Calculated properties

Compound & Symmetry & Theory & Result \\
\hline
β-titanium trichloride & P6$_{3}$/mcm & r²SCAN+U+rVV10 & maximum atomic magnetic moment μ$_{max}$ 0.73 Bohr magnetons; magnetic polarization J 0.00 T; ferromagnetic stabilization energy relative to the lowest competing magnetic order -187 meV per magnetic atom \\
BiF3 & Pnma & GW (G0W0@HSE06) & computed energy band gap 8.2 eV \\